gas-phase ion-pair formation e⁻ + AlBr3(OMe2) → AlBr2(OMe2)⁺ + Br⁻ + e⁻
functional: r²SCAN-D4//ωB97X-D3(BJ)
remark: not checked against measurements
reaction threshold energy from thermochemistry at 0 K: 7.09 eV

amorphous InGaZnO4, Ga atom (neighbours O at 1.79, 1.84, 1.87 and 1.92 Å; nearest metal Ga at 3.16 Å; 2.33 Å from the defect) at interstitial H (charge +1; as a hydroxyl; nearest metals Ga at 2.3 Å, In at 2.7 Å, In at 2.8 Å, Ga at 2.8 Å and In at 3.0 Å)
functional: r2SCAN
remark: such values missed their lab check; a learned potential made the glass; the sign means little, as η is near 1
C_Q (e²qQ/h) of ⁷¹Ga: -17.3 MHz
EFG tensor asymmetry: 0.98

Re (single atom) / pristine free-standing graphene
functional: RPBE on r²SCAN+rVV10 geometries
remark: not checked against measurements; assumes that the spin changes freely
barrier to cross the sheet from its landing position: 5.35 eV

TiN in Fm3̄m, cubic, iron diffusion via vacancies, replacing nitrogen, with a nitrogen-site vacancy as its partner
functional: r2SCAN
remark: not checked against measurements
solute–vacancy binding energy (positive = attractive): 0.04 eV

RuAl(110)-supported Cu_3 cluster (bare support), most stable cluster geometry obtained, surface reaction not included
functional: PBEsol
remark: the same calculation in r2SCAN+rVV10 missed its lab check
island binding energy per atom with respect to well-separated adatoms (> 0 if bound): 0.20 eV
energy cost of splitting off one atom as an isolated adatom: 0.33 eV
excess energy per atom relative to the bulk metal: 0.37 eV
Eb/n relative to isolated gas-phase atoms (positive = bound): 3.71 eV

one Pd atom on free-standing monolayer h-BN with a single B vacancy, at 6% biaxial tension, where it lands, in a periodic sheet of 71 atoms
functional: HSE06+rVV10 on r²SCAN+rVV10 geometries
HOMO energy referenced to vacuum at the atom-bearing face: -5.90 eV
bottom empty electronic level, measured from the vacuum level on the side where the atom sits: -4.24 eV

reaction cyclo[CH(SiH3)CHCHCHCH]* → cyclo[CH(SiH2)CHCHCHCH]* + H* on Si-terminated TiSi(210) (axes b < c < a)
functional: optB88-vdW//rev-vdW-DF2
remark: not checked against measurements
ΔrE for separately adsorbed species: 0.01 eV

amorphous In-Ga-Zn oxide (In:Ga:Zn = 1:2:1), Zn atom (bonded to 4 O; 3.59 Å from the defect) at an O vacancy holding one H (charge +1; as H on metal; the missing O was bonded to 3 Ga; nearest metals Ga at 1.9 Å, Ga at 2.3 Å, Ga at 2.3 Å, Zn at 2.5 Å and Ga at 3.4 Å)
functional: HSE06 on r²SCAN geometries
remark: such values missed their lab check; a learned potential made the glass
C_Q(⁶⁷Zn): 33.6 MHz